Crystal	Case	Method	Remark	Vertical level above valence band of bixbyite In2O3 (charge +1 to 0) [eV]	Reorganization energy in the final charge state, q = +1 → 0 [eV]	Vertical level above valence band of bixbyite In2O3 (charge 0 to +1) [eV]	Reorganization energy in the final charge state, q = 0 → +1 [eV]	ΔQ between the relaxed geometries of charge states +1 and 0 [amu^½ Å]
vacant O site near the interface of amorphous Al2O3 on bixbyite-phase In2O3(001)	0.0 Å into the bixbyite In2O3 from interface 1, at a site bonded to 1 Al + 2 In	HSE06 hybrid DFT	one site in one model; a metastable level; not converged with the cell's size; this method missed its lab check; includes rebonding	3.23	1.28	0.71	1.23	9.6